## a-Si3N4 with an areal density of 4.3 per nm² for NH2 and 4.3 per nm² for NH, WF6 adsorbed, 1.16 nm² of surface per supercell
rev-vdW-DF2//r2SCAN+rVV10 results
remark: not checked against measurements; one patch of a glass that a learned potential made; the adsorbed molecule has a nearly broken bond; the slab has a lower form
molecular adsorption energy, E(surface + molecule) − E(surface) − E(molecule): -1.05 eV

## gaseous NbF5 in the saturated vapor over solid Nb4F20, molecular solid crystallizing in C2/m, primitive cell containing 1 formula unit
r2SCAN-D4//rev-vdW-DF2 results
remark: the same calculation in rev-vdW-DF2 missed its lab check on differences between like compounds; melting and decomposition are ignored
mole fraction x at the 1 Torr vapor-pressure temperature: 0.058